{"formula": "ilmenite-type NiTiO3", "xc": "r²SCAN", "remark": "not the ground state", "calculated band gap [eV]": 2.16}
{"formula": "orthorhombic Ba8Cu3Au3Zn2", "sg": "Fmm2", "case": "Fmm2 atomic arrangement with 25% mixed pairs", "xc": "HSE", "calculated band gap [eV]": 0.00}
{"formula": "orthorhombic Cu2HgSiO4", "sg": "Pmn21", "xc": "HSE", "calculated band gap [eV]": 0.23}
{"formula": "Cu2Ge2SSe3", "sg": "Cmmm", "case": "on the lattice of Sn2Ge2SSe3", "xc": "GGA-PBEsol", "calculated band gap [eV]": 0.00}
{"formula": "trigonal Ga4AlBAs6", "sg": "P3m1", "case": "constrained to the Ga4AlBP6 lattice", "xc": "HSE", "calculated band gap [eV]": 0.98}
{"formula": "rhombohedral Nb2Fe3Ni", "sg": "R-3m", "case": "ferromagnetic alignment", "xc": "LDA (VWN)", "calculated band gap [eV]": 0.00}
{"formula": "CCl3F", "sg": "Pnma", "xc": "PBEsol0", "calculated band gap [eV]": 7.22}
{"formula": "monoclinic FeIr2", "sg": "C2/m", "case": "UUD spin structure", "xc": "TM", "calculated band gap [eV]": 0.00}